Computed values

| compound | case | method | remark | result |
|---|---|---|---|---|
| (101) face of α-cristobalite (SiO2) bearing 4.9 single silanols (≡Si–OH) per square nanometre | reaction O-ZnCl* + H2O → O-Zn(OH)* + HCl (co-reactant's ligand exchange; following O-H* + ZnCl2 → O-ZnCl* + HCl; the grafted Zn is bonded to one O and one OH of the surface), cell area 1.63 nm² | transition-state theory on rev-vdW-DF2//r²SCAN+rVV10 | r2SCAN+rVV10 missed its lab check on barriers; the products lie above the transition state | log_10 k(400 °C) for barrier crossing by the adsorbed reactant (k in s⁻¹) 3.7 |
| β-Si3N4(0001) with 6.0 NH2 and 6.0 NH per nm² | reaction N-H* + ZrCp(NMe2)3 → N-Zr(NMe2)3* + CpH (first ligand exchange), 1.50 nm² cell | transition-state theory on rev-vdW-DF2//r²SCAN+rVV10 | r2SCAN+rVV10 missed its lab check on barriers; a higher saddle may lie on the way | log_10 k(100 °C) for barrier crossing by the adsorbed reactant (k in s⁻¹) -11.8; log_10 k(200 °C) for barrier crossing by the adsorbed reactant (k in s⁻¹) -6.6; log_10 k(300 °C) for barrier crossing by the adsorbed reactant (k in s⁻¹) -3.2; log_10 k(400 °C) for barrier crossing by the adsorbed reactant (k in s⁻¹) -0.8 |